First-principles data

Within hybrid DFT (HSE06), W<sub>2</sub>Mo<sub>3</sub>N<sub>5</sub> [P-6m2] is found to have a theoretical VBM–CBM gap of 0.0 eV.

Cd<sub>3</sub>In<sub>2</sub>GaP<sub>3</sub>Se<sub>3</sub> [Cm] (+1.6% biaxial strain in the (010) plane, other dimensions held) was studied in hybrid DFT (HSE06), where its theoretical VBM–CBM gap equals 1.2 eV.